Calculated properties

## ordered Hf0.5Zr0.5O2 (Cmmm), rhenium at the zirconium position (Re_Zr)
DD-RSH-CAM results
d_min(Re–O), q = 0: 2.04 angstrom
Re off-site displacement, q = 0: 0.00 angstrom
d_min(Re–O), q = -1: 2.07 angstrom
Re off-site displacement, q = -1: 0.00 angstrom
d_min(Re–O), q = -2: 2.11 angstrom
Re off-site displacement, q = -2: 0.15 angstrom